At the HSE06 level, Nd-substituted wurtzite GaN (33.3% cation-site substitution) (unstressed, disorder represented by a single Ga32Nd16N48 quasirandom cell) (remark: not checked against measurements) shows a unit-cell dimension a of 3.437 Å and a c of 5.442 Å.